Simulation summary

According to r²SCAN, the (10-10) surface of LaPdPb (space group P-62m) (20.1 Å film) has a work function of 2.87 eV. According to HSE, the (110) surface of La2PdAl2 (space group C2/m) (8.4 Å thick film) has a work function of 3.27 eV. According to rev-vdW-DF2, a film with its surfaces parallel to the (11-20) planes of HfTe (around 7 angstroms thick, outermost tellurium swapped out for sulfur) has a work function of 3.66 eV. According to HSE, a film with its surfaces parallel to the (110) planes of Sc2ZrZn (ca. 9 Å thick, in the ordered crystal's own setting, outermost Sc sites occupied by Al) has a work function of 3.71 eV. According to LDA, a (010) film of CrIrNi (about 8 Å thick (on the ordered crystal's own axes), with W for the outermost Cr) has a work function of 5.31 eV. According to LDA, the (100) surface of SrAuCuSi2 (space group I-4m2) (8.5 Å thick film) has a work function of 4.08 eV. According to HSE, the (101) surface of CoPt (space group P4/nmm) (10.0 Å thick film) has a work function of 4.70 eV. At the GGA-PBEsol level, the (001) surface of TiTaGe (space group I4/mmm) (14.1 Å thick film) shows a work function of 3.68 eV. At the GGA-PBEsol level, the (10-11) surface of RhCo2Al4 (space group R-3m) (10.4 Å film) shows a work function of 4.12 eV. At the HSE level, a film with its surfaces parallel to the (10-10) planes of GdPdSb (around 8 angstroms thick, outermost palladium swapped out for platinum) shows a work function of 4.40 eV. At the r²SCAN level, the (110) surface of B2 OsAl (8.5 Å thick film) shows a work function of 4.89 eV. At the SOGGA level, the (010) surface of Sr2Ag2Ge (space group C2/c) (8.9 Å thick film) shows a work function of 2.83 eV. According to SG4, a film with its surfaces parallel to the (11-20) planes of Y3C (thickness t ≈ 7 Å) has a work function of 2.76 eV. According to WC, the (100) surface of Sc4AsS3 (space group I4/mmm) (5.2 Å thick film) has a work function of 3.22 eV. At the GAM level, the (110) surface of TiNbRu2 (space group P4/mmm) (4.3 Å thick film) shows a work function of 4.16 eV. At the SOGGA level, the (100) surface of CaIrFeGe2 (space group I-4m2) (4.1 Å thick film) shows a work function of 3.95 eV.